Computed values

GdNiAl4Ge2 [R-3m] by DFT-r2SCAN => electrons per atom (filled shells, Gd 5d) 2.0, band centre from the Fermi level (filled shells, Gd 5d) -2.78 eV, electrons per atom (filled shells, Gd 4f) 7.1, band centre from the Fermi level (filled shells, Gd 4f) -5.50 eV, electrons per atom (filled shells, Ni 3d) 8.9, band centre from the Fermi level (filled shells, Ni 3d) -2.46 eV
MnCoLaSr2O7 [Cm, monoclinic] by r2SCAN+U => formation energy -2.63 eV per atom
Gd2CuSe4O12 [P2_1/c, monoclinic] by r2SCAN shifted to the HSE06 gap => onset of direct absorption at 1 per μm 4.14 eV, calculated onset above band gap 0.28 eV, onset of direct absorption at 10 per μm 5.65 eV, direct absorption at 589 nm 0.00 per μm, efficiency of an ideal solar cell 0.5 μm thick by direct absorption 0.0 %
MnMgO3 ilmenite by r2SCAN+U => mean electron effective mass 4.40 electron masses